[MVS] Sr2HFBr2 (P-4m2), on the lattice of Ba2HFBr2 (remark: doubtful): directional harmonic mean hole mass ⟨1/m_h*⟩⁻¹ = 1.437 m0
[DFT (PBEsol)] monoclinic Sc3InN4 (C2/c): directional harmonic mean hole mass ⟨1/m_h*⟩⁻¹ = 0.567 m0
[r2SCAN+D3(BJ)] C5H4O3 (P21/c), at 2 GPa: directional harmonic mean hole mass ⟨1/m_h*⟩⁻¹ = 6.629 m0
[DFT (PBEsol)] orthorhombic BaSnZr2O6 (Amm2) (remark: doubtful): directional harmonic mean hole mass ⟨1/m_h*⟩⁻¹ = 2.793 m0
[rSCAN] orthorhombic PbSnS2 (Amm2), +1% biaxial strain in the (001) plane, other dimensions held: directional harmonic mean hole mass ⟨1/m_h*⟩⁻¹ = 0.229 m0
[DFT-LDA] LaSH (P-6m2), at 3 GPa: directional harmonic mean hole mass ⟨1/m_h*⟩⁻¹ = 0.385 m0
[rev-vdW-DF2] orthorhombic W3MoSe6Te2 (Pmm2) (remark: doubtful): directional harmonic mean hole mass ⟨1/m_h*⟩⁻¹ = 0.628 m0
[r2SCAN+D3(BJ)] hexagonal Ga2TeSe (P-6m2): directional harmonic mean hole mass ⟨1/m_h*⟩⁻¹ = 0.266 m0, ΔE vs. P63mc order = 0.069 meV atom⁻¹
[GLLB-SC] LiYTi2O6 (R3), +1% uniaxial strain along [11-20] (remark: doubtful): directional harmonic mean hole mass ⟨1/m_h*⟩⁻¹ = 6.390 m0
[r2SCAN meta-GGA] tetragonal LiAgBa2Te2F2 (P-4m2): directional harmonic mean hole mass ⟨1/m_h*⟩⁻¹ = 0.573 m0
[r2SCAN+D3(BJ)] trigonal Cd2Al2S2Se3 (P-3m1), on the lattice of Mg2Al2S2Se3: directional harmonic mean hole mass ⟨1/m_h*⟩⁻¹ = 0.476 m0
[r2SCAN meta-GGA] SnGe3O8 (C2/m), -2% uniaxial strain along [100]: directional harmonic mean hole mass ⟨1/m_h*⟩⁻¹ = 1.431 m0, elastic strain energy = 2.398 meV atom⁻¹, uniaxial stress (tension positive) = -3.793 GPa
[r2SCAN meta-GGA] trigonal MgPb5Se2Te4 (P3m1): directional harmonic mean hole mass ⟨1/m_h*⟩⁻¹ = 0.256 m0, c11 = 42.85 GPa, c12 = 45.93 GPa, c13 = 10.04 GPa, c33 = 94.34 GPa
[LAK] trigonal HfZr2S2Se4 (P3m1): directional harmonic mean hole mass ⟨1/m_h*⟩⁻¹ = 0.313 m0
[r2SCAN meta-GGA] trigonal Ba2ZnO3 (P-3m1): directional harmonic mean hole mass ⟨1/m_h*⟩⁻¹ = 0.949 m0
[DFT-LDA] ferroelectric LiNbO3 (R3c) (remark: doubtful): directional harmonic mean hole mass ⟨1/m_h*⟩⁻¹ = 1.840 m0